slab of Si(111) in which every first-layer atom is bonded to one CH3, etch step (*Si)3Si(CH3) + HF(g) + H2O(g) → (*Si)2SiF(CH3) + *SiH + H2O(g) (HF breaking the Si-Si back bond, with H2O as the proton's relay), 1.15 nm² cell | rev-vdW-DF2//r2SCAN+rVV10 (remark: not checked against measurements) | energy of the separated products relative to the separated reactants for the best site found: 0.05 eV
4H-SiC(11-20) passivated with hydrogen except at the sites involved, reaction AlCl3(g) → AlCl2* + Cl* (dissociative adsorption; AlCl2 goes to the C atom and Cl to the Si atom) at two bonded surface atoms (bare Si and bare C), 1.07 nm² cell | RPBE//r2SCAN+rVV10 (remark: not checked against measurements) | final-state energy referenced to the separated reactants: -1.60 eV
Ru(0001), with a quarter layer of O in hcp hollows (2×2), etch step *Ru + *OH + HF(g) → *Ru-F + H2O(g) (HF turning OH into H2O; once the site has reacted with 1 HF), 1.01 nm² cell | rev-vdW-DF2//r2SCAN+rVV10 (remark: not checked against measurements; other bonds change too) | lowest reaction energy found among the sites, separated reactants to separated products: 0.24 eV
amorphous SiBCN (hydrogen content 8 at.%, cell composition Si28B24N54C8H10), reaction Si-N + HBr → Si-Br + H-N of one molecule with one Si-N bond, at one 1.76 Å bond picked for a low transition state, with the attacked Si bonded to 4 N, and the leaving N to 1 H and 2 Si at angles of 123° and 123° to the bond | PBE0-D3(BJ) on r2SCAN+rVV10 geometries (remark: the same calculation in r2SCAN+rVV10 missed its lab check on reaction energies; the glass is a bond-switching model; this glass's gap and easiest reactions may be those of defects; the molecule splits at another bond first; the attacked bond doesn't fully break) | E(product) − E(empty glass) − E(free molecule): -1.21 eV
reaction Al(CH3CH(CH2)CH3)(acac)* → Al(acac)* + CH3CH(CH2)CH3* on Al-terminated NiAl(100), acac: acetylacetonate | rev-vdW-DF2 (remark: this method puts whole depositions too far uphill) | ΔE_rxn (species adsorbed separately): 0.40 eV
Ge(110) with one F bonded to every outermost Ge atom, etch step (*Ge)(*GeF)GeF2 + H(g) → (*Ge)GeHF2 + *GeF• (H• breaking the Ge-Ge chain bond; once the site has reacted with 1 F2), 1.36 nm² cell | r2SCAN+rVV10 (remark: not checked against measurements) | energy of reaction, separated reactants to product: -1.54 eV | E_rxn at the lowest-energy site found, separated reactants → product: -1.61 eV
reaction Si3H8* + Cl* → SiH3SiH2SiH2* + HCl* on Ni-terminated δ-Ni2Si(100) (axes b < a < c) precovered with 5.7 Cl per nm², 1.05 nm² cell | RPBE//rev-vdW-DF2 (remark: not checked against measurements; an adsorbed state may be short-lived; it may split as it lands; an adsorbate has partly split) | ΔE_rxn (species adsorbed separately): 0.25 eV
elementary step *SiOC(CF3)(CHC(CF3)(O)) → *hfac + *Si over Rh(100), hfac: hexafluoroacetylacetonate | rev-vdW-DF2 (remark: not checked against measurements) | ΔE_rxn (species adsorbed separately): -0.38 eV
bare W(110), reaction AlMe* → Al* + Me* (further dissociation; following AlMe3 → AlMe2* + Me* and then AlMe2* → AlMe* + Me*; the grafted Al is bonded to four W of the surface), 1.13 nm² cell | r2SCAN+rVV10 (remark: not checked against measurements) | reaction energy, E(products) − E(reactants): 0.63 eV | ΔE_r (product at best site found): 0.02 eV
LaF3(0001) surface, ligand transfer F* + SiHCl(CH3)2 → H* + SiFCl(CH3)2, which hands H to a top La atom (originally bonded to 9 F), 1.33 nm² cell | RPBE//r2SCAN+rVV10 (remark: not checked against measurements; a ligand lies under the surface in that form) | reaction energy from the separated reactants to the separated products, in the surface's lowest form found: 0.58 eV
the reaction SiClF3* → SiClF2* + F* on Co/Si-terminated CoSi2(110) | optB88-vdW//rev-vdW-DF2 (remark: not checked against measurements) | ΔE_rxn (species adsorbed separately): -0.44 eV
the reaction TaH3(NH3)Cp2* → TaH2(NH3)Cp2* + H* on N-terminated ε-TaN(10-11) | r2SCAN+rVV10//rev-vdW-DF2 (remark: this method puts whole depositions too far uphill; an adsorbate's ring lies on the surface, and has nearly left its metal) | ΔE_rxn (species adsorbed separately): -1.50 eV
amorphous Si2N2O terminated with 1.7 NH2, 3.4 OH and 3.4 NH groups per nm², etch step (*NH)2(*O)Si(OH) + HF(g) + NH3(g) → (*NH)2SiF(OH) + *OH + NH3(g) (HF breaking the Si-O back bond, with NH3 as the proton's relay), at the Si that starts bonded to O at 1.62, O at 1.66, N at 1.70 and N at 1.73 Å, whose 1.66 Å bond breaks, 1.18 nm² cell | rev-vdW-DF2//r2SCAN+rVV10 (remark: not checked against measurements; its edge-sharing tetrahedra may be unusually reactive; one patch of a glass that a learned potential made; one site of one small amorphous model; the surface is metastable, as it has a lower form) | E(separated products) − E(separated reactants): -0.81 eV | ΔE (separated reactants → adsorbed products): -1.31 eV | desorption energy E_des of the volatile product: 0.50 eV
SiN:H (Si-rich, amorphous, H content 13 at.%, model Si52N56H16), reaction Si-H + NH3 → Si-NH2 + H2 of one molecule with one Si-H bond, mean over 3 typical bonds | PBE0-D3(BJ) on r2SCAN+rVV10 geometries (remark: the same calculation in r2SCAN+rVV10 missed its lab check on reaction energies; the glass is a bond-switching model) | final-state energy relative to the free reactant molecule and pristine glass (by-product in the gas phase, negative if exoergic): -0.39 eV
the reaction SiHCl3* → SiHCl2* + Cl* on Si-terminated C54-TiSi2(111) precovered with 5.9 I per nm², 1.36 nm² cell | r2SCAN+rVV10//rev-vdW-DF2 (remark: not checked against measurements; the surface itself rearranges; an adsorbed state may be short-lived; the layer has a lower arrangement that the search missed) | ΔE_rxn (species adsorbed separately): 0.34 eV
reaction CH3C(CH2)CH2* → tmm* + H* on Al/Ru-terminated RuAl(110), tmm: trimethylenemethane | r2SCAN+rVV10//rev-vdW-DF2 (remark: not checked against measurements; the slab's lower magnetic state isn't used) | ΔE_rxn (species adsorbed separately): -0.21 eV